First-principles data

Within r²SCAN, the (110) surface of ZnSiTeO6 [P42nm] is found to have a surface energy σ of 1.12 J m⁻².